Simulation summary

Neutral O_i in La3MnGaS7 in P63 (24-atom simulation cell) was studied in PBEsol+SOC (remark: not the ground state), where its total spin moment per cell equals 9.992 μB, its largest atomic spin magnetic moment equals 4.190 μB and its largest magnitude of the atomic orbital moment μL equals 0.006 μB.
Within TM, Cr_Y in B1 yttrium nitride (1 of 16 replaced) is found to have a total spin moment per cell of 3 μB and a largest atomic spin magnetic moment of 2.767 μB.
Within DFT-r2SCAN, Pb substituting for V in Zn3V2O8 in Cmce (1 in 4) (remark: doubtful) is found to have a total spin moment per cell of 1 μB.
Within SCAN+rVV10, Ru_Be in B3 beryllium sulfide (1 of 27 replaced) is found to have a total spin moment per cell of 2 μB and a largest atomic spin magnetic moment of 1.272 μB.
N_O (5-fold site) in Ca6TiO8 in Fm-3m (12.5% N doping) was studied in LAK, where its total spin moment per cell equals 1 μB.
Fe_Hg in zinc-blende mercury selenide in F-43m (1 of 27 replaced) was studied in r2SCAN+rVV10 (remark: doubtful: the moment doesn't fit the electron count, so bands are partly filled on this k-mesh), where its total spin moment per cell equals 4.25 μB and its largest atomic spin magnetic moment equals 3.507 μB.
Within r2SCAN+D3(BJ), neutral V_Mo (site 2 of 2) in WMoS3Se in Imm2 (24-atom simulation cell) (remark: doubtful: the moment doesn't fit the electron count, so bands are partly filled on this k-mesh) is found to have a total spin moment per cell of 2.719 μB and a largest atomic spin magnetic moment of 0.258 μB.
Neutral O_i in CoCu2Al4 in R-3m (28-atom simulation cell) was studied in DFT-HSE06, where its total spin moment per cell equals 6.518 μB and its largest atomic spin magnetic moment equals 1.738 μB.
Ni_Ga in hexagonal InGaO3 (1 of 8 replaced) was studied in AM05+U, where its total spin moment per cell equals 3.003 μB and its largest atomic spin magnetic moment equals 2.094 μB.
Within MN12-SX, Ag substituting for Fe (site 1 of 2) in 6H-BaFeO3 in P63/mmc (1 in 6) is found to have a total spin moment per cell of 17 μB and a largest atomic spin magnetic moment of 4.125 μB.
Within DFT-r2SCAN, a neutral Fe interstitial in Tl2CrFeF6 in I4/mmm (30-atom cell) is found to have a total spin moment per cell of 26 μB and a largest atomic spin magnetic moment of 3.741 μB.
Within r2SCAN50, neutral V_Ba (next to 1 Ge and 3 Si) in Ba4SiGe in R-3m (24-atom simulation cell) (remark: doubtful) is found to have a total spin moment per cell of 2 μB.